First-principles data

The band of the Si-O stretch of O bonded to B and Si (mixed with the bend of OH bonded to Si; motion of the slab's own bonds; one mode per cell) at the reacting site after the step O-H* + BCl3 → O-BCl2* + HCl on Q³ α-cristobalite SiO2(101) surface (4.9 SiOH nm⁻²) (A_cell = 1.6 nm²) was studied in r2SCAN+rVV10 (remark: such values missed their lab check in r2SCAN+rVV10; the product may have lower forms), where its harmonic frequency equals 887 1/cm.